Simulation summary

| formula | functional | depth of the (+/−) level [eV] | U_eff [eV] | optical ionisation energy [eV] |
|---|---|---|---|---|
| Se in Al48N48 at +1% strain | HSE (32% exact exchange) with Kumagai-Oba charge correction | 0.360 | 0.445 | 1.25 |